Simulation summary

(101)-oriented alpha-cristobalite SiO$_{2}$ with 4.9 Q3 Si-OH surface sites per nm², band of the O-C stretch of CH3 bonded to O (the higher in wavenumber of 2 such; one mode per cell) at the reacting site after the step O-Hf(OMe)3* → O-HfH(OMe)2* + H2C=O (earlier: Hf(OMe)4 monomer binds at O-H and loses OMe as MeOH), simulation cell of 1.6 nm²; PBEsol (remark: another conformer than in r2SCAN+rVV10; the product may have lower forms); mean bond length ⟨r⟩ of the stretching bonds 1.416 angstrom